Simulation summary

1. Ru substituting for Cu at the (112)[1-10] symmetric tilt grain boundary in θ-CuAl2, 1.21 solute atoms per nm²: r2SCAN meta-GGA (remark: may include another fault beside the boundary; a lower structure may exist) shortest Ru-Al distance 2.47 Å, shortest Ru-Cu distance 2.61 Å, expansion normal to the boundary, relative to the clean one 0.02 Å
2. GaSb (F-43m) at 6.25% Cd occupancy of the Ga site (1.1×10²¹ Cd atoms per cm³), periodic array of neutral dopants, at the undoped r2SCAN+rVV10 lattice, no spin-orbit coupling: TASK on r2SCAN geometries (remark: not checked against measurements) band velocity relative to the undoped band's (corrected for the array's band folding, at the Fermi surface) 0.98, spectral weight kept by the unfolded band (at the Fermi surface) 83 %, share of the band on Cd (at the Fermi surface) 3.9 %, share of the band on the replaced atom before doping (at the Fermi surface) 1.5 %
3. thermal ALD of RuAl on Al/Ru-terminated RuAl(110) from [RuCl2(CO)3]2, then Al(C2H5)3, doses: 10 Pa for 2 s then 100 Pa for 10 s, with 5 s purges: a mean-field microkinetic model on r2SCAN+rVV10//rev-vdW-DF2 (worse than guessing on published processes) (remark: this model missed its lab check; growth from the precursor alone may be false; the model has no sink for the precursor's carbon, so any that stays limits growth; the slab's lower magnetic state isn't used; unlimited, CVD-like growth from an endless supply of gas, off the film's composition, with solid C favoured; the amount may depend on the film's assumed reach) net Al growth per cycle (300 °C) 94 atoms/nm², net Ru growth per cycle (300 °C) 45 atoms/nm²
4. amorphous In-Ga-O with In:Ga = 1:5, Ga atom (bonded to 5 O; 3.92 Å from the defect) at interstitial H (charge +1; as a hydroxyl; nearest metals Ga at 2.3 Å, Ga at 2.6 Å, Ga at 2.8 Å, Ga at 2.8 Å and Ga at 2.8 Å): HSE06 on r2SCAN geometries (remark: such values missed their lab check; a learned potential made the glass) quadrupole coupling C_Q of ⁷¹Ga 11.5 MHz
5. a single Pt adatom on one layer of pseudomorphic Cu on Pt(111): transition-state theory on r2SCAN+rVV10 (remark: not checked against measurements; the program warned about an electronic state; the added element's arrangement is assumed; the prefactor is assumed, and may be tenfold off) rate per path of exchange with a surface atom (25 °C) 2.6e+08 s⁻¹, rate per path of exchange with a surface atom (100 °C) 2.5e+09 s⁻¹, rate per path of exchange with a surface atom (250 °C) 3.5e+10 s⁻¹, rate per path of exchange with a surface atom (400 °C) 1.6e+11 s⁻¹
6. reaction Cu(hfac)(vtms)(g) + 1/2 CH3CH(CH3)OH(g) → Cu(s) + Hhfac(g) + vtms(g) + 1/2 CH3C(CH3)O(g), Hhfac: hexafluoroacetylacetone (enol), hfac: hexafluoroacetylacetonate, vtms: vinyltrimethylsilane, SiC5H12: RPBE//rev-vdW-DF2 (remark: this method missed its lab check, putting depositions too far uphill) electronic reaction energy 0.18 eV, reaction free energy with each gas at 1 bar (200 °C) -0.80 eV, reaction free energy with each gas at 1 bar (300 °C) -0.99 eV, reaction free energy with each gas at 1 bar (400 °C) -1.17 eV
7. bond scission in SiBr₂N(CH₃)₂* yielding SiBrN(CH₃)₂* + Br* on Si-terminated HfSi(210) (axes chosen so that b < c < a): optB88-vdW//rev-vdW-DF2 (remark: the same calculation in rev-vdW-DF2 missed its lab check; a bond is so stretched that an adsorbate may be little more than its pieces; no saddle was found on the path) energy of the proposed path's top above the adsorbed reactant 0.01 eV
8. a-InGaZnO₄ cooled at a rate of 3 × 10¹² K/s, In atom (bonded to 5 O; 2.67 Å from the defect) at interstitial H (charge +1; as a hydroxyl; nearest metals Ga at 2.2 Å, Zn at 2.4 Å, Zn at 2.4 Å, Zn at 2.5 Å and In at 2.7 Å): r2SCAN meta-GGA (remark: such values missed their lab check, which had only other elements; a learned potential made the glass) quadrupole coupling C_Q of ¹¹⁵In -214 MHz, field-gradient asymmetry η 0.69
9. thermal ALD of TiSi on Si-terminated TiSi(210) (axes b < c < a) from TiCpCl3, then SiH2I2, doses: 10 Pa for 2 s then 100 Pa for 10 s, with 5 s purges: a mean-field microkinetic model on RPBE//rev-vdW-DF2 (worse than guessing on published processes) (remark: this model missed its lab check; the model has no sink for the precursor's carbon, so any that stays limits growth; some by-products' volatility is assumed; no growth of TiSi, with solid SiC favoured; that may be false, as this functional puts deposition too far uphill) net Si growth per cycle (200 °C) 0.00 atoms/nm², net Ti growth per cycle (200 °C) 0.00 atoms/nm², net Si growth per cycle (300 °C) 0.013 atoms/nm², net Ti growth per cycle (300 °C) 0.0066 atoms/nm²
10. an isolated pair of neutral Re and Os atoms, lowest electronic state found, relative to the separate atoms: scalar-relativistic Hartree-Fock (remark: not checked against measurements) interaction energy (0.45 Å apart) 7511.4 eV, interaction energy (0.5 Å apart) 5283.8 eV, interaction energy (0.6 Å apart) 2661.5 eV, interaction energy (0.7 Å apart) 1449.0 eV, interaction energy (0.8 Å apart) 825.1 eV, interaction energy (0.9 Å apart) 482.7 eV
11. Pt_5/ML-MoSe₂ (ML = monolayer), unreacted with the surface: DFT (PBEsol) (remark: the same calculation in r2SCAN+rVV10 missed its lab check; the program warned about an electronic state; the flat form may be barely stable, or a saddle) energy of the heaped or upright form less the flat-lying form -1.19 eV
12. zinc blende AlN with Sr on 12.5% of the cation sites and Ti on 12.5% of the cation sites, stress-free, one quasi-random Al36Sr6Ti6N48 cell: r2SCAN+rVV10 (remark: not checked against measurements) energy relative to the wurtzite phase 63.2 meV per formula unit
13. (101) α-cristobalite SiO₂ bearing 4.9 NH₂ groups per nm², etch step (*O)3Si(NH2) + HCl(g) → (*O)3SiCl + NH3(g) (HCl replacing NH2), 1.63 nm² cell: rev-vdW-DF2//r2SCAN+rVV10 (remark: r2SCAN+rVV10 missed its lab check on barriers; a higher saddle may lie on the way; a lower path may exist; the saddle covers only a later part of the step; the saddle covers only part of the step; the surface is metastable, as it has a lower form) reverse barrier (from the adsorbed products) 1.03 eV
14. amorphous In-Ga oxide (In:Ga = 1:1), O atom (bonded to 1 In and 2 Ga; 2.75 Å from the defect) at interstitial H (charge +1; as a hydroxyl; nearest metals Ga at 2.5 Å, In at 2.6 Å, Ga at 2.6 Å, Ga at 2.7 Å and In at 2.8 Å): r2SCAN meta-GGA (remark: such values missed their lab check; a learned potential made the glass; includes a lasting rearrangement of the glass) quadrupole coupling C_Q of ¹⁷O 5.73 MHz, field-gradient asymmetry η 0.01
15. hydroxylated m-HfO₂(-111) surface (OH coverage: 2.3 nm⁻² terminal, 2.3 nm⁻² bridging), band of the bend of OH bonded to two Hf (mixed with the antisymmetric Hf-O stretch of O bonded to three Hf; the 3rd highest in wavenumber of 4 such; one mode per cell) at the reacting site after the step O-HfCl3* + H2O → O-HfCl2(OH)* + HCl (earlier: HfCl4 binds at O-H and loses Cl as HCl), 1.3 nm² cell: rev-vdW-DF2 (remark: such values missed their lab check in r2SCAN+rVV10; the product may have lower forms) harmonic wavenumber 656 cm-1
16. IrO2 in P42/mnm, Fe migration by the vacancy mechanism, on Ir's site, paired with a vacancy of Ir: PBEsol on r2SCAN geometries (remark: not checked against measurements) solute-vacancy binding energy (positive if they attract) -0.03 eV
17. amorphous La2Si2O7, one H2 molecule, at one cell's lowest site, centred 2.7 Å from the nearest atom of the undisturbed glass, closest contact H to O 2.48 Å, at rest: r2SCAN+rVV10 (remark: a learned potential made the glass) Bader charge of the molecule -0.01 e, bond length in the molecule 0.749 Å, largest displacement of an atom of the glass 0.09 Å, strain energy of the glass 0.01 eV
18. substitutionally doped 2H-MoSe₂ (P63/mmc, Cl on Se, site fraction 6.25%, N_Cl = 2.0×10²¹ cm⁻³), bulk layered crystal, periodic array of neutral dopants, at the undoped r2SCAN+rVV10 lattice, site symmetry 3m, no spin-orbit coupling: TASK on r2SCAN+rVV10 geometries (remark: not checked against measurements; another form is close in energy, and other methods may prefer it; its carriers are neither clearly free nor bound; the conduction band edge is ill-defined) shift on doping of the lowest level into which the conduction band edge splits (majority spin) -0.619 eV, spectral weight of the lowest level into which the conduction band edge splits (majority spin) 13 %, shift on doping of the second-lowest level into which the conduction band edge splits (majority spin) -0.163 eV, spectral weight of the second-lowest level into which the conduction band edge splits (majority spin) 53 %, shift on doping of the third-lowest level into which the conduction band edge splits (majority spin) 0.066 eV, spectral weight of the third-lowest level into which the conduction band edge splits (majority spin) 13 %
19. p(2×1)-O/Mo(110) (0.5 ML, threefold hollow), C atom (in C12H10Co2O6; bonded to H, C and 2 Co) of reacted dicobalt hexacarbonyl tert-butylacetylene (rearranged), coverage 0.55 per nm²: r2SCAN ΔSCF on r2SCAN+rVV10 geometries (remark: its lab check passed, but had no case like this; other products may be lower) core-level C 1s binding energy (from the Fermi level, calibrated to one measured line) 283.99 eV
20. joint attack of HF and H₃O⁺ on Si(OH)₃-OTi(OH)₃ (a cluster representing titanium silicate) that breaks the Si–O bond in water, 3 further explicit waters, etchant at 1 mol/L, its parts already together, associative path: r2SCAN-D4/SMD//B3LYP-D4 (remark: this method missed its lab check; the metal has fewer neighbors than in many solids, so may react far more easily than its film; the metal may hold too few waters; forms with a further bridge, which can be much lower, were left out) Gibbs energy barrier at 25 °C (largest rise from the reactants or any minimum reached first) 33.5 kJ/mol, log10 of the Eyring rate per bond in s⁻¹ (25 °C, 1 mol/L of preassociated etchant) 6.9
21. I atom transfer from adsorbed AlFI to the Al-terminated Ni₂Al₃(10-11) surface, leaving AlF*: r2SCAN+rVV10//rev-vdW-DF2 (remark: this method puts whole depositions too far uphill) reaction energy (each species adsorbed separately) -0.65 eV
22. cleavage of the Si–O bond by aqueous OH⁻ in the Si(OSiH₃)F₂-OSiH₃ cluster model of SiO₂, 6 further explicit waters, etchant at 1 mol/L, an alternative to the lowest path found, associative path: PBE0-D3(BJ)/SMD//B3LYP-D4 (remark: this method missed its lab check) Gibbs energy barrier at 25 °C (largest rise from the reactants or any minimum reached first) 63.1 kJ/mol
23. amorphous In-Zn oxide (In:Zn = 1:5), In atom (with a share of the trapped electrons; neighbours O at 2.05, 2.11 and 2.18 Å; nearest metal Zn at 2.73 Å; 1.8 Å from the defect) at an O vacancy (charge 0; the missing O was bonded to 1 In and 3 Zn; nearest metals Zn at 1.7 Å, In at 1.8 Å, Zn at 2.1 Å, Zn at 2.2 Å and Zn at 3.2 Å): r2SCAN meta-GGA (remark: a learned potential made the glass; includes a lasting rearrangement of the glass) gain of s electrons in the atom's sphere (relative to the same atom without the defect) 0.11
24. zinc blende indium(III) phosphide in F-43m, migration of the N_{P}–Va_{P} pair, path: the lowest for long-range travel, charge -1: DD-r2SCAN (remark: a rival form or path lies close; the same calculation in r2SCAN missed its lab check) migration volume (positive if pressure raises the barrier) 9.0 Å³, slope of the migration barrier with tensile biaxial strain in the (001) plane (minimum over orientations) -180 meV/%, slope of the migration barrier with tensile biaxial strain in the (001) plane (maximum over orientations) 52 meV/%, slope of the migration barrier with tensile strain under uniaxial stress along [110] (minimum over orientations) -119 meV/%, slope of the migration barrier with tensile strain under uniaxial stress along [110] (maximum over orientations) 82 meV/%